crystal, case, functional, remark, activation barrier from the adsorbed reactant [eV]
reaction Rh(C2H4)2(acac)* → Rh(CH3C(O)CHC(CH2)O)(C2H4)2* + H* on Rh(111) precovered with 6.4 CH3 per nm², "1.57 nm² cell, acac: acetylacetonate", rev-vdW-DF2, "this method missed its lab check on clean surfaces' barriers; the barrier may be too high, as the path starts above the reactants' lowest state", 1.02
H-elimination step cyclo[C(CH2CH3)CH2CH2CH2CH2]* → cyclo[C(CH2CH3)CH2CH2CH2CH]* + H* on an Ir(100) slab, -, RPBE//rev-vdW-DF2, -, 0.25
MoF6* dissociation to MoF5* + F* on CO/Mo(321) with 7.2 CO species/nm², 1.11 nm² cell, rev-vdW-DF2, "this method missed its lab check on clean surfaces' barriers; the layer rearranges into a higher form than its reference, and a lower one may exist; an adsorbed state may be short-lived", 0.15